Calculated properties

Substitutional Pt on the Al site in aluminium nitride (defect charge -2, electron spin 1/2, point symmetry ~C1) was studied in r²SCAN on HSE06 geometries, where its net spin on all the Al atoms equals 0.06 electrons, its net spin on all the N atoms equals 0.36 electrons and its net spin on all the Pt atoms equals 0.59 electrons. A defect pair of substitutional Al on the Ga site and substitutional Mn on the Ga site in gallium mononitride (defect charge -1, electron spin 5/2, point symmetry ~C1) was studied in PBEsol on HSE06 geometries, where its net spin on all the Al atoms equals 0.02 electrons, its net spin on all the Ga atoms equals 0.16 electrons, its net spin on all the Mn atoms equals 4.34 electrons and its net spin on all the N atoms equals 0.48 electrons. Within PBEsol on HSE06 geometries, Ge on Al's site next to Mg on Al's site in α-Al2O3 in R-3c (charge +1, spin 1/2, about C1 symmetry) (remark: HSE06, which gave the structure, may spread the hole too far) is found to have a net spin on all the Al atoms of 0.00 electrons, a net spin on all the Ge atoms of 0.00 electrons, a net spin on all the Mg atoms of 0.00 electrons and a net spin on all the O atoms of 1.00 electrons. A defect pair of substitutional Al on the Si site and the H interstitial in zirconium(IV) silicate in I41/amd, no. 141 (defect charge -1, electron spin 1/2, point symmetry ~C1) was studied in r²SCAN on HSE06 geometries (remark: this charge is never the stable one), where its net spin on all the Al atoms equals 0.00 electrons, its net spin on all the H atoms equals 0.02 electrons, its net spin on all the O atoms equals 0.19 electrons, its net spin on all the Si atoms equals 0.02 electrons and its net spin on all the Zr atoms equals 0.77 electrons.